Simulation summary

* BaPt2In2 (I4/mmm): DFT (r2SCAN) interband ε2 (3 eV) 7.7, interband ε2 (5 eV) 5.6
* TaCoSi (Pnma): DFT (r2SCAN) interband ε2 (3 eV) 17, interband ε2 (5 eV) 9.3
* La4Pd10In21 (C2/m): DFT (r2SCAN) interband ε2 (3 eV) 13, interband ε2 (5 eV) 6.6
* CsPt2B2 (C2/m): DFT (r2SCAN) interband ε2 (0.5 eV) 0.00, interband ε2 (0.75 eV) 0.01, interband ε2 (1 eV) 0.14, interband ε2 (1.25 eV) 0.14, interband ε2 (1.5 eV) 0.13, interband ε2 (2 eV) 0.73
* TiV2Mn3 (P4/mmm): DFT (r2SCAN) interband ε2 (3 eV) 21, interband ε2 (5 eV) 9.9
* Ti2CrAu (P4/mmm): DFT (r2SCAN) interband ε2 (0.5 eV) 52, interband ε2 (0.75 eV) 32, interband ε2 (1 eV) 24, interband ε2 (1.25 eV) 24, interband ε2 (1.5 eV) 22, interband ε2 (2 eV) 20
* SrAuSi3 (I4mm): DFT (r2SCAN) interband ε2 (0.5 eV) 28, interband ε2 (0.75 eV) 15, interband ε2 (1 eV) 14, interband ε2 (1.25 eV) 16, interband ε2 (1.5 eV) 17, interband ε2 (2 eV) 23
* Tc2Al (I4/mmm): DFT (r2SCAN) interband ε2 (3 eV) 35, interband ε2 (5 eV) 11